Calculated properties

Compound  System  Method  Remark  Eth (thermochemical, 0 K) [eV]
gas-phase dissociative attachment (e + GaH(AsH3) → AsH3 + GaH⁻)  -  r²SCAN-D4//ωB97X-D3(BJ)  not checked against measurements  -0.06
gas-phase dissociative ionization e⁻ + i-C3F7OCH3 → (CF3)2CFOCH2 + H⁺ + 2 e⁻  parent molecule: heptafluoroisopropyl methyl ether  r²SCAN-D4//ωB97X-D3(BJ)  -  17.64
electron-attachment-induced fragmentation of vapor-phase SnF2I into SnF2⁻ and neutral I  -  PBE0-D3(BJ)//ωB97X-D3(BJ)  not checked against measurements  -0.45
dissociative electron ionisation of an isolated TaH2F3 molecule giving neutral TaH2F2, F⁺ and 2 outgoing electrons  -  CCSD(T)//ωB97X-D3(BJ)  not checked against measurements  23.09
the gas-phase dissociative ionization e⁻ + Ge(NHMe)(NEtMe) → Ge(NHMe) + NEtMe⁺ (rearranged) + 2 e⁻  -  r²SCAN-D4//ωB97X-D3(BJ)  not checked against measurements  8.19
dissociative electron ionisation of an isolated CoCl2(PH3) molecule giving neutral CoCl(PH3), Cl⁺ and 2 outgoing electrons  -  PBE0-D3(BJ)//ωB97X-D3(BJ)  not checked against measurements  16.43
electron-impact ion-pair formation from gas-phase AsClBr2 giving AsClBr⁺ and Br⁻  -  ωB97M-V//ωB97X-D3(BJ)  not checked against measurements  7.74
dissociative electron ionisation of an isolated ZrCl2Br molecule giving neutral ZrClBr, Cl⁺ and 2 outgoing electrons  -  ωB97M-V//ωB97X-D3(BJ)  not checked against measurements  18.24
gas-phase EI fragmentation CHF=CF + e⁻ → [F]⁺ + CHFC + 2e⁻  parent molecule: 1,2-difluorovinyl radical  r²SCAN-D4//ωB97X-D3(BJ)  not checked against measurements  22.31
gas-phase ion-pair formation e⁻ + SiBr(NMe2) → SiBr⁺ + NMe2⁻ + e⁻  -  B2GP-PLYP-D3(BJ)//ωB97X-D3(BJ)  not checked against measurements  10.77
gas-phase dissociative ionization e⁻ + TaF5(thf) → TaF5 + THF⁺ + 2 e⁻  thf: tetrahydrofuran  ωB97M-V//ωB97X-D3(BJ)  not checked against measurements  10.56
the gas-phase dissociative ionization e⁻ + Ru(allyl)Cl(CO)2 → Ru(allyl)Cl(CO)⁺ + CO + 2 e⁻  -  B2GP-PLYP-D3(BJ)//ωB97X-D3(BJ)  not checked against measurements  9.67
electron-attachment-induced dissociation of gaseous NO into O⁻ and a neutral nitrogen atom  -  B2GP-PLYP-D3(BJ)//ωB97X-D3(BJ)  not checked against measurements  5.00
dissociative ionization of gas-phase NH3 by electron impact to give NH2⁺ + H + 2e⁻  -  r²SCAN-D4//ωB97X-D3(BJ)  -  15.44
dissociative electron ionisation of an isolated CF2BrI molecule giving neutral CFBrI, F⁺ and 2 outgoing electrons  -  ωB97M-V//ωB97X-D3(BJ)  -  22.27
gas-phase ion-pair formation e⁻ + GeMeBr → GeBr⁺ + CH3⁻ + e⁻  -  PBE0-D3(BJ)//ωB97X-D3(BJ)  not checked against measurements  10.04
the gas-phase dissociative electron attachment e⁻ + TeH(SH) → Te(SH) + H⁻  -  CCSD(T)//ωB97X-D3(BJ)  not checked against measurements  1.86
the gas-phase dissociative ionization e⁻ + Al(OMe) → Al + OCH3⁺ (rearranged) + 2 e⁻  -  CCSD(T)//ωB97X-D3(BJ)  not checked against measurements  12.23
gas-phase DEA pathway from P(SiH3)2 to the fragment anion SiH3⁻ and its neutral counterpart P(SiH3)  -  ωB97M-V//ωB97X-D3(BJ)  not checked against measurements  1.51
the gas-phase dissociative ionization e⁻ + SiCl(OH) → Si(OH)⁺ + Cl + 2 e⁻  -  PBE0-D3(BJ)//ωB97X-D3(BJ)  not checked against measurements  11.36
reaction TiF4(C2H4)(g) + e⁻ → TiF4⁺(g) + C2H4(g) + 2e⁻  -  B2GP-PLYP-D3(BJ)//ωB97X-D3(BJ)  not checked against measurements  14.56
dissociative ionization of gas-phase MoCl2(NH2) by electron impact to give MoCl(NH2)⁺ + Cl + 2e⁻  -  r²SCAN-D4//ωB97X-D3(BJ)  not checked against measurements  11.84
gas-phase dissociative electron attachment e⁻ + HNiPr2 → NHiPr⁻ + iPr  parent molecule: diisopropylamine  CCSD(T)//ωB97X-D3(BJ)  not checked against measurements  2.70
gas-phase ion-pair formation e⁻ + AlMe(vinyl) → AlMe⁺ + C2H3⁻ + e⁻  -  PBE0-D3(BJ)//ωB97X-D3(BJ)  not checked against measurements  9.44